First-principles data

When the (110) surface of BeH2 (space group I-42d) (11.1 Å film) is calculated with PBEsol+D3, the electron affinity is 3.96 eV. We ran DFT (r2SCAN) on PtSeTe(010) (space group No. 12) (8.0 Å thick) (remark: doubtful: it includes the strain energy of another functional's geometry) and found that its surface energy is 0.85 J/m². When the point defect V_N× (next to 2 Ga and 4 Sc) in ordered Sc₀.₇₅Ga₀.₂₅N (space group No. 12) (32 atoms/cell) is calculated with DFT (LDA), the computed widest gap near the Fermi level is 0.402 eV and the computed gap between filled and empty levels is 0.000 eV. We ran HSEsol on the point defect Ta_Ti in Co₃NiTi₂ (space group No. 166) (substitution level 1/8) and found that its spin polarisation near the Fermi level is -19.27 %, its net spin moment of the cell is 10.07 μB and its largest spin moment on one atom is 1.909 μB. When AlGePt₄Sc₂(010) (space group No. 38) (7.0 Å thick) is calculated with DFT (r2SCAN), the mean distance to the nearest neighbour is 2.544 Å, the distance between the film's outermost nuclei is 5.741 Å and the shortest distance between two atoms is 2.424 Å. When the (110) surface of V4W3Cr (space group P4/mmm) (6.4 Å film) is calculated with DFT (r2SCAN), the surface energy is 3.19 J/m². We ran MACE-MPA-0+D3(BJ) (machine-learned potential) on Ca₂InLaS₂Se₂ (space group No. 10) and found that its shear modulus (Hill average) is 22.77 GPa, its Young's modulus (Hill average) is 57.42 GPa, its highest zone-centre vibration of the computed cell is 216.5 cm⁻¹, its energy of mixing from Ca2LaInSe4 and Ca2LaInS4 in the P2/m structure is 10.81 meV/atom, its Poisson's ratio (Hill average) is 0.261 and its longitudinal speed of sound in a polycrystal is 3.988 km/s. We ran r2SCAN+rVV10 on Hg substituting for Cd (site 5 of 5) in Cd8Se3Te5 (space group Cm) (1 in 16) (remark: doubtful: it includes the strain energy of another functional's geometry) and found that its substitution energy is 0.81 eV. We ran vdW-DF2 on Lu substituting for Te (site 3 of 3) in alpha-As2Te3 (space group C2/m) (1 in 18) (remark: doubtful: it includes the strain energy of another functional's geometry) and found that its substitution energy is -1.45 eV. When the point defect V_Pt× (site 2 of 2) in HfPt₃Se₈ (space group No. 164) (36-atom cell, chemical potentials of the pure elements) is calculated with r2SCAN+D3(BJ), the formation energy is 3.50 eV. We ran BEEF-vdW on MoRu₂Ti₃ (space group No. 123) and found that its density of states within about 0.2 eV of the Fermi level is 0.720 states/eV per atom. We ran DFT (PBEsol) on BaSb₂Zn₂ (space group No. 129) and found that its volume is 25.6 Å³ per atom.